Computed values

r2SCAN predicts that Ni<sub>4</sub>HfSc<sub>2</sub>Ge<sub>2</sub>Si<sub>2</sub> (space group Immm) has an energy of formation of -0.83 eV/atom. As measured, SnAg8Se6 (Pmn21) has a formation enthalpy of -320.4 kJ/mol (298 K, EMF). r2SCAN predicts that SnAg<sub>8</sub>Se<sub>6</sub> (space group Pmn2<sub>1</sub>) has an energy of formation of -0.21 eV/atom. r2SCAN gives In<sub>2</sub>Pd<sub>5</sub>Ca (space group I4/mmm) an energy of formation of -0.58 eV/atom. r2SCAN predicts that ScGeTaO6 (space group P42nm) has an energy of formation of -2.87 eV/atom. r2SCAN gives PdZrSi (space group P2<sub>1</sub>/m) an energy of formation of -1.03 eV/atom. r2SCAN gives CoZrHf<sub>3</sub> (space group Cmmm) an energy of formation of -0.09 eV/atom. r2SCAN predicts that InBiSrBaO<sub>6</sub> (space group F-43m) has an energy of formation of -2.10 eV/atom. r2SCAN+rVV10 gives CsPHS<sub>3</sub> (space group Cm) an energy of formation of -0.73 eV/atom. r2SCAN gives Ag<sub>2</sub>YGe<sub>2</sub> (space group I4/mmm) an energy of formation of -0.39 eV/atom. r2SCAN gives IrAlO<sub>4</sub> (space group Cmmm) an energy of formation of -1.84 eV/atom. r2SCAN+rVV10 predicts that C<sub>8</sub>H<sub>18</sub>Cu<sub>2</sub>I<sub>2</sub>N<sub>2</sub> (space group P2<sub>1</sub>/c) has an energy of formation of -0.15 eV/atom. r2SCAN predicts that Zr<sub>4</sub>MnS<sub>8</sub> (space group R-3m) has an energy of formation of -1.69 eV/atom. r2SCAN predicts that Ta<sub>4</sub>BP (space group P4/mcc) has an energy of formation of -0.68 eV/atom. r2SCAN+rVV10 gives ScTl<sub>2</sub>Cl<sub>5</sub> (space group Cmcm) an energy of formation of -1.80 eV/atom. r2SCAN gives AlIn<sub>5</sub>Sc<sub>6</sub> (space group Cmmm) an energy of formation of -0.54 eV/atom. r2SCAN predicts that Ca2Pt2InGa3 (space group Cm) has an energy of formation of -0.83 eV/atom.